First-principles data

Within GGA-PBE, Ga2MgBe9 in P-62m (remark: doubtful: it includes the strain energy of another functional's geometry) is found to have a mixing energy relative to Be3Mg and Be3Ga in the P-6m2 structure of -48.64 meV per atom.